Calculated properties

formula & space group & case & measured & method & remark & result \\
\hline
tetragonal zircon bismuth vanadate & - & neutral vanadium vacancy defect, 36-atom simulation cell & - & GGA-PBE & - & average outward displacement of the defect's nearest neighbors 0.352 Å; largest atomic shift in the host crystal 0.570 Å \\
TaWMo & No. 65 & - & - & SevenNet-0 (machine-learned potential) & - & mean atomic volume 16.7 Å³ per atom \\
CdHgZn3S5 & R3m & - & - & GGA-PBEsol & - & electron effective mass m* 0.12 mₑ \\
Ti$_{3}$CoPt$_{2}$GeSi$_{2}$ & No. 38 & - & - & WC & doubtful: it includes the strain energy of another functional's geometry & ΔE$_{mix}$ vs. P31m Ti$_{3}$Co$_{3}$GeSi$_{2}$ and P31m Ti$_{3}$Pt$_{3}$GeSi$_{2}$ -1.341 meV atom⁻¹ \\
BaSrF$_{2}$I$_{2}$ & No. 74 & - & - & GGA-PBE & doubtful & hole eff. mass (directional harmonic avg.) 1.037 mₑ \\
hexagonal germanium dioxide (0001) & - & 9.6-Å-thick slab & bulk GeO2 (hexagonal, quartz type, P3121): band gap 6.6 eV & HSE & - & theoretical E$_{g}$^dir 5.158 eV \\
RuRh & No. 166 & - & - & GGA-PBE & - & average DOS within approximately ±0.2 eV of the Fermi level 1.066 states/eV per atom; Fermi-surface average of v$_{F}$ 5.916 10⁵ m/s \\
PdPtTe2 & R3m & - & - & PET-MAD-S 1.6 (machine-learned potential) & - & elastic constant C$_{44}$ 23.91 GPa \\
Sn5Ge11 & Pmm2 & - & - & GGA-PBEsol & - & average DOS within approximately ±0.4 eV of the Fermi level 0.073 states/eV per atom \\
C54 titanium disilicide (001) & No. 70 & 8.6-Å-thick slab & - & PBE+rVV10L & doubtful: it includes the strain energy of another functional's geometry & surface energy σ 2.19 J m⁻² \\
HfZrTa$_{2}$S$_{8}$ & No. 10 & neutral S vacancy defect (next to 2 Hf and 1 Ta), 24-atom simulation cell & - & AM05 & - & average DOS within approximately ±0.4 eV of the Fermi level 0.469 states/eV per atom \\
Al$_{2}$AsSb (11-20) & No. 160 & 8.5-Å-thick slab & - & GGA-PBEsol & - & CBM depth below vacuum 4.05 eV \\